Calculated properties

formula  symmetry  functional  highest magnetic moment on any atom [Bohr magnetons]  magnetization [T]  magnitude of the spin polarization at the Fermi level [%]  energy of the lowest non-ferromagnetic order relative to the ferromagnetic state [meV per magnetic atom]
layered perovskite Sr2MoO4  I4/mmm  r²SCAN+rVV10  0.84  0.00  0.0  -73